Simulation summary

Compound & Symmetry & System & Method & Result \\
\hline
Sb4O3 & R-3m & - & rev-vdW-DF2 & density of states within about 0.2 eV of the Fermi level 0.222 states/eV per atom \\
SrAg2Si2 & I4/mmm & - & DFT (LDA) & density of states within about 0.2 eV of the Fermi level 0.299 states/eV per atom \\
CoNi2Ge & P4/mmm & on the lattice of CoNi2Sn & vdW-DF-C09 & density of states within about 0.2 eV of the Fermi level 1.097 states/eV per atom; mean Fermi velocity 1.376 10⁵ m/s; spin polarisation near the Fermi level -68.77 %; largest spin moment on one atom 0.797 μB \\
ordered Ta$_{0.5}$Nb$_{0.5}$N & P$\bar{3}$m1, No. 164 & +1.5% biaxial strain parallel to (11$\bar{2}$0) & DFT (r2SCAN) & density of states within about 0.2 eV of the Fermi level 0.232 states/eV per atom; energy relative to the unstrained cell 9.247 meV/atom; mean in-plane stress, positive in tension 9.506 GPa \\